Calculated properties

ZrSnO4 (Pmma, #51) by PBEsol -> calculated E_g 1.75 eV
(100)-oriented Ti2Co2In surface (P4/mbm, #127), d_slab = 10.5 Å by HISS -> calculated E_g 0.00 eV
(10-10)-oriented LiTl2TiCl6 surface (R-3, #148), d_slab = 6.0 Å by HSE06 -> calculated E_g 2.67 eV
NaHF2 (Pnnm, #58) by SCAN -> calculated E_g 7.86 eV
(100)-oriented Ca2Pd2Cu surface (Fdd2, #43), d_slab = 9.6 Å by vdW-DF-cx -> calculated E_g 0.00 eV
(001)-oriented NiHfAs2 surface (Pnma, #62), d_slab = 6.5 Å by r2SCAN+rVV10 -> calculated E_g 0.00 eV
(100)-oriented Nb2WSi2 surface (P4/mbm, #127), d_slab = 9.8 Å by HSE06 -> calculated E_g 0.00 eV
(010)-oriented ScBiSe3 surface (P2_1/m, #11), d_slab = 7.9 Å by HSE06 -> calculated E_g 2.15 eV
BaMgIn3, (100)-oriented film, ~7 Å thick, outermost In replaced by Ga by optPBE-vdW -> calculated E_g 0.00 eV
V3W3Mo (P-1), (010) surface, 12.6 Å film by LDA -> calculated E_g 0.00 eV
Mo4Te5S3 (Cm) by rev-vdW-DF2 -> calculated E_g 0.79 eV
(100)-oriented In2GaAs2Sb surface (I-4m2, #119), d_slab = 6.4 Å by HSEsol -> calculated E_g 0.52 eV
Ta6Ru5Rh, (100)-oriented film, ~12 Å thick ({110} of the parent tetragonal lattice), outermost Ru replaced by Mn by HSE06 -> calculated E_g 0.00 eV
(101)-oriented Co2ZnAl3 surface (P4/mmm, #123), d_slab = 5.5 Å by PBEsol+SOC -> calculated E_g 0.00 eV
(10-10)-oriented Mg2MnNi3 surface (P6_3/mmc, #194), d_slab = 8.4 Å by HSE06 -> calculated E_g 0.00 eV
(110)-oriented CaLa2Zn surface (P4mm, #99), d_slab = 5.2 Å by r2SCAN -> calculated E_g 0.00 eV
BaSnBi2, (001)-oriented film, thickness ≈ 9 Å, indices referred to the ordered cell, As substituted for the outermost Bi by PBEsol -> calculated E_g 0.00 eV
Pt5Al (C2/m), (100) surface, 11.5 Å film by HISS -> calculated E_g 0.00 eV
Co6Ni3Cu (Amm2, #38) by HSE06 -> calculated E_g 0.00 eV
(100)-oriented CsRbOsO4 surface (I-4, #82), d_slab = 16.6 Å by HSE06 -> calculated E_g 2.29 eV
TaGaOCl4 (C2, #5) by LDA -> calculated E_g 1.75 eV
tetragonal CrB (I41/amd), (100) surface, 7.2 Å film by PBEsol -> calculated E_g 0.00 eV; vs lab value: bulk CrB (orthorhombic, Bf type, Cmcm): band gap 0 eV (metallic, no gap)
(010)-oriented La5IrGa2 surface (Pbam, #55), d_slab = 18.1 Å by r2SCAN -> calculated E_g 0.00 eV
(110)-oriented MgSc2Co surface (P4/mmm, #123), d_slab = 8.8 Å by HISS -> calculated E_g 0.00 eV